Hf6CN2 (P-31m, #162), -0.5% biaxial strain parallel to (10-10)
functional: HSE06
DOS within ~0.2 eV of E_F: 0.588 states/eV per atom
ΔE vs. the undeformed cell: 1.066 meV/atom
mean in-plane stress σ_∥ (positive = tensile): -2.123 GPa

Li4Ag (I4/m), on the lattice of Au4Ag
functional: r2SCAN
DOS within ~0.2 eV of E_F: 0.374 states/eV per atom

InGaAsSb (P4/mmm, #123), under an applied pressure of 1.5 GPa
functional: optB88-vdW
DOS within ~0.2 eV of E_F: 0.606 states/eV per atom
Fermi velocity averaged over the Fermi surface: 7.774 10⁵ m/s

WRuCoSi3 (Pmm2, #25)
functional: HSEsol
DOS within ~0.2 eV of E_F: 0.282 states/eV per atom

NbGeO4 (Cmmm), +1% biaxial strain in the (001) plane
functional: BEEF-vdW
DOS within ~0.2 eV of E_F: 0.267 states/eV per atom
ΔE vs. the undeformed cell: 2.471 meV/atom
mean in-plane stress σ_∥ (positive = tensile): 3.812 GPa

LaCoGa5 (P4/mmm, #123)
functional: LAK
DOS within ~0.2 eV of E_F: 0.293 states/eV per atom

Ba5Mg (C2/m, #12)
functional: r2SCAN
DOS within ~0.2 eV of E_F: 1.458 states/eV per atom
G_H: 5.91 GPa
VRH-averaged elastic modulus E: 14.47 GPa
VRH Poisson's ratio: 0.224
polycrystalline longitudinal elastic wave velocity v_l: 2.212 km s⁻¹
speed of sound (shear waves, polycrystal): 1.319 km s⁻¹

Co2Cu3Al4 (Pmmm, #47)
functional: PBEsol
DOS within ~0.2 eV of E_F: 0.763 states/eV per atom
spin polarization near the Fermi level: -49.30 %
maximum spin magnetic moment on a single atom: 1.338 μ_B

UIr2 (Fd-3m)
functional: HSE06
DOS within ~0.2 eV of E_F: 0.759 states/eV per atom
spin polarization near the Fermi level: -9.36 %
maximum spin magnetic moment on a single atom: 1.802 μ_B

NaReF6 (Fm-3m, #225)
functional: PBEsol+SOC
remark: doubtful: the average over energy may be far from the value at the Fermi level itself, and can even change the other way
DOS within ~0.2 eV of E_F: 0.612 states/eV per atom

PbZn2SnTe4 (Pmmm, #47)
functional: PBEsol
remark: doubtful: the average over energy may be far from the value at the Fermi level itself, and can even change the other way
DOS within ~0.2 eV of E_F: 0.276 states/eV per atom

Pd2Se (P6_3/mmc, #194)
functional: r2SCAN
DOS within ~0.2 eV of E_F: 0.549 states/eV per atom

Hf5Mn3 (P4/mmm, #123)
functional: r2SCAN
DOS within ~0.2 eV of E_F: 1.043 states/eV per atom

In3N2As (I-4m2, #119)
functional: WC
DOS within ~0.2 eV of E_F: 0.168 states/eV per atom

layered perovskite Sr2RuO4 (I4/mmm, #139)
functional: PBEsol
DOS within ~0.2 eV of E_F: 0.476 states/eV per atom

SrCu (P6_3/mmc, #194)
functional: r2SCAN
DOS within ~0.2 eV of E_F: 0.553 states/eV per atom
G_H: 12.12 GPa
VRH-averaged elastic modulus E: 31.43 GPa
elastic modulus C11: 57.81 GPa
elastic modulus C12: 24.17 GPa
elastic modulus C13: 9.52 GPa

Cu2O (Imma), +0.5% biaxial strain in the (010) plane
functional: PBEsol
DOS within ~0.2 eV of E_F: 0.137 states/eV per atom
ΔE vs. the undeformed cell: 0.043 meV/atom
mean in-plane stress σ_∥ (positive = tensile): 0.412 GPa

MgAu2Ga (P6_3/mmc, #194)
functional: LDA (VWN)
DOS within ~0.2 eV of E_F: 0.223 states/eV per atom

hexagonal Cr2N, +3% uniaxial strain parallel to [1-100]
functional: PBEsol
DOS within ~0.2 eV of E_F: 1.010 states/eV per atom
ΔE vs. the undeformed cell: 8.801 meV/atom
uniaxial stress (tension positive): 10.34 GPa

TaTiCo3Cu (R3m, #160), +0.8% uniaxial strain parallel to [0001]
functional: HISS+SOC
DOS within ~0.2 eV of E_F: 0.555 states/eV per atom
ΔE vs. the undeformed cell: 0.739 meV/atom
uniaxial stress (tension positive): 2.373 GPa

CoSn2 (I4/mcm, #140)
functional: WC
DOS within ~0.2 eV of E_F: 0.508 states/eV per atom

Nb4CdC2As (P-6m2, #187)
functional: BEEF-vdW
DOS within ~0.2 eV of E_F: 0.362 states/eV per atom

ordered Hf0.8Zr0.2Ag (P4/mmm, #123)
functional: HSE06
remark: doubtful
DOS within ~0.2 eV of E_F: 0.845 states/eV per atom

Mg3PtGa3Ge2 (P-62m, #189)
functional: LDA
DOS within ~0.2 eV of E_F: 0.176 states/eV per atom